1. baddeleyite-type HfO2, cobalt interstitial defect, charge 0, spin 1/2, about C1 symmetry, nucleus: O with 1 Co at 2.16 Å and 4 Hf at 2.18 to 2.29 Å, 2.16 Å from the atom with the most spin: HSE06 hybrid DFT net p spin on the atom (in its PAW sphere) 0.026 electrons
2. α-quartz SiO2, germanium–oxygen defect pair (Ge_Si–O_i), charge -1, spin 1/2, about C1 symmetry, nucleus: O with 2 Si at 1.60 to 1.61 Å, 2.76 Å from the atom with the most spin: HSE06 hybrid DFT net p spin on the atom (in its PAW sphere) 0.006 electrons